DFT results

Compound & Space group & System & Theory & Remark & [ρ(B) − ρ(0)]/ρ(0) (orbital, B ⊥ J, mean of three axes, Bλ = 100 T nm) [%] & [ρ(B) − ρ(0)]/ρ(0) (orbital, B ⊥ J, mean of three axes, Bλ = 1000 T nm) [%] & Orbital LMR at B × MFP = 100 T nm (mean of three axes) [%] & Orbital LMR at B × MFP = 1000 T nm (mean of three axes) [%] \\
\hline
Ca2MgPt2 & Immm & r2SCAN structure, axes a < b < c & LAK + Boltzmann transport with a constant mean free path & not checked against measurements & 1.0 & 29 & 0.47 & 10 \\
hexagonal Ta₅Ge₃B & #193 & r2SCAN structure & r2SCAN + spin-orbit coupling + Boltzmann transport with a constant mean free path & not checked against measurements & 3.1 & 80 & 1.3 & 22 \\
ScGe2 & Cmcm & r2SCAN structure, axes c < a < b & HSE06 + Boltzmann transport with a constant mean free path & not checked against measurements & 1.7 & 38 & 0.85 & 17 \\
hexagonal SnIrLu & #189 & r2SCAN structure & r2SCAN + Boltzmann transport with a constant mean free path & not checked against measurements & 1.5 & 33 & 0.73 & 14 \\
tetragonal Ag₂Y & #139 & r2SCAN structure & r2SCAN + spin-orbit coupling + Boltzmann transport with a constant mean free path & not checked against measurements & 0.60 & 24 & 0.30 & 14 \\
Ca2Cu6P5 & I4/mmm & r2SCAN structure & LAK + Boltzmann transport with a constant mean free path & not checked against measurements & 3.4 & 81 & 0.87 & 18 \\
orthorhombic BiCu & #51 & r2SCAN structure, axes b < a < c & HSE06 + Boltzmann transport with a constant mean free path & not checked against measurements; without dispersion, so weakly bound layers or chains may lie too far apart & 4.1 & 71 & 1.9 & 23 \\
cubic InCu₄Sc & #216 & r2SCAN structure & LAK + Boltzmann transport with a constant mean free path & not checked against measurements & 3.0 & 170 & 0.23 & 3.5 \\